Simulation summary

Formula & Space group & Functional & Remark & Result \\
\hline
ordered Sc$_{0.5}$Ga$_{0.5}$N & No. 156 & PBEsol & - & Voigt–Reuss–Hill shear modulus 61.11 GPa; polycrystalline Young's modulus (Hill) 162.6 GPa; stiffness matrix element C11 259.8 GPa; stiffness matrix element C12 116.8 GPa; stiffness matrix element C13 118.4 GPa \\
ReSnSe$_4$ & No. 10 & LDA & doubtful & mean atomic volume 22.1 Å³/atom \\